Computed values

Q: What does PET-MAD-S 1.6 (machine-learned potential) give for ordered ZrSi0.5Ge0.5 (Pmn21)?
A: The lowest zone-center optical phonon frequency (negative if imaginary) is 117.5 cm⁻¹.